Computed values

monoclinic AlIn3As4 (space group Pm) was studied in DFT-r2SCAN (remark: without LO-TO splitting), where its highest Γ-point phonon frequency equals 338 1/cm.
tetragonal Al3P2Sb (space group P-4m2) was studied in DFT-PBEsol (remark: doubtful), where its c-axis lattice thermal conductivity at 300 K equals 9.436 W/mK.
monoclinic SrBa2TeS2 (space group Cm) was studied in DFT-HSE06, where its theoretical E_gap equals 2.51 eV.
Within DFT-PBEsol, Ag2AsS3 (space group Imm2) (-1.5% biaxial strain in the (100) plane) is found to have a unit-cell edge length a of 4.439 Å, a b-axis length of 11.26 Å, a lattice parameter c of 5.056 Å, a mass density of 5.082 g/cm³, an avg. NN distance rNN of 2.335 Å and a shortest As nearest-neighbour distance of 2.227 Å.
Within DFT-PBEsol, TiCo2Ge (space group Fm-3m) (remark: without LO-TO splitting) is found to have a highest Γ-point phonon frequency of 260 1/cm.
tetragonal MgK2Br2I2 (space group I4/mmm) was studied in DFT-PBEsol (remark: doubtful), where its reciprocal of the direction-averaged inverse hole effective mass equals 1.280 m_0.
rhombohedral Zn2Hg2CdS5 (space group R3m) was studied in SevenNet-0 (machine-learned potential) (remark: without LO-TO splitting), where its highest Γ-point phonon frequency equals 294 1/cm.
orthorhombic SnRb2BrI3 (space group Immm) (on the lattice of Cs2SnBrI3) was studied in DFT-r2SCAN (remark: doubtful), where its average ε∞ equals 4.655 and its long-wavelength index of refraction (isotropic average) equals 2.158.
Within DFT-PBEsol, Ba2RuInO6 (space group Fm-3m) (+1.5% biaxial strain in the (111) plane, other dimensions held) (remark: not the ground state) is found to have a net spin moment of 0.30 μB/atom.
orthorhombic Rh2Ti (space group Cmmm) (-0.5% biaxial strain in the (001) plane) was studied in DFT-PBEsol, where its atomic volume equals 13.9 Å^3/atom.
Within DFT-r2SCAN, tetragonal AlGa4N5 (space group I-4) is found to have an atomic volume of 11.2 Å^3/atom.
Within EV93, SrZnTeO5 (space group C2/c) is found to have an average electron effective mass of 0.38 m_0.